First-principles data

crystal & space group & theory & V/N [A^3/atom] \\
\hline
Cu2NiV2O8 & C2/m & r²SCAN+U & 11 \\
NbNi2O5 & Pbca, No. 61 & r²SCAN+U & 11 \\